Computed values

Calculations on a bilayer of α-In2Se3-type Al2Te3 (fourfold side down) on α-In2Se3-type Al2Te3 (fourfold side up) in AcBbA AcCbA stacking (sites labeled bottom to top, uppercase for anions and lowercase for cations) with r2SCAN+rVV10 (remark: not checked against measurements) yield an energy relative to AcBbA BaAcB stacking of 78.90 meV per unit cell and a vdW gap d_vdW (atomic plane to atomic plane) of 4.381 angstrom.